formula, symmetry, system, functional, average DOS within approximately ±0.4 eV of the Fermi level [states/eV per atom]
RuO2, Pa-3, "C substituting for O, 1 in 16", HLE17, 0.575